* Y2Cl3I3 (space group P-6, No. 174): DFT-r2SCAN (remark: doubtful: it relaxed to a cell whose proportions differ from the given one's by over 8%; without LO-TO splitting) top optical phonon 262 cm-1
* AgCuV2O4 (space group P-6m2, No. 187): DFT-PBEsol elastic constant C13 19.78 GPa, elastic constant C33 112.7 GPa, elastic constant C44 20.94 GPa, largest spin moment on one atom 0.330 μB, Poisson's ratio (Hill average) 0.264, longitudinal speed of sound in a polycrystal 4.659 km/s
* Sc4Sb3Se (space group Pm-3m): DFT (LDA) lowest optical phonon at the zone centre (negative if imaginary) 71.28 cm⁻¹
* LaCo2GeP (space group I4mm, No. 107): OFR2 (remark: doubtful: it includes the strain energy of another functional's geometry) energy of formation -0.84 eV/atom
* LaLuCu2O4 (space group P-3m1): mBEEF volume 16.4 Å³/atom
* Cu2ZnSnS4 (space group I-4): PET-OMAD-S (machine-learned potential) lowest optical phonon at the zone centre (negative if imaginary) 72.96 cm⁻¹
* Cu2InGaS4 (space group I-42m, No. 121): LMBJ computed band gap 0.92 eV
* PdNi2Ga (space group P4/mmm), -0.8% biaxial strain in the (110) plane: DFT-r2SCAN lattice constant a 3.647 Å, lattice constant c 3.681 Å, density 9.957 g/cm³, mean distance to the nearest neighbour 2.560 Å, shortest distance from Ga to its first shell of neighbours 2.560 Å, longest distance from Ga to its first shell of neighbours 2.598 Å
* Au2BrI (space group P-421m, No. 113), under uniaxial strain of -0.5% in the [110] direction: r2SCAN+D3(BJ) (remark: without LO-TO splitting) top optical phonon 227 cm-1
* Ba10SrLa (space group I4/mmm): DFT-PBEsol energy of formation 0.05 eV/atom
* InGaAlVAs4 (space group Pm), +2.4% uniaxial strain along [100], other dimensions held: DFT-r2SCAN mean distance to the nearest neighbour 2.499 Å, shortest distance from As to its first shell of neighbours 2.457 Å, longest distance from As to its first shell of neighbours 2.651 Å
* calcium thioaluminate (space group R-3m, No. 166): DFT (LDA) volume 21.3 Å³/atom